First-principles data

Crystal	Symmetry	Theory	Remark	Mixing enthalpy with respect to I4/mmm HfTaGe and I4/mmm NbTaGe [meV per atom]
HfNbTa2Ge2	Cmcm	HSE06	doubtful: the cell and its end members may not have kept one structure	-7.007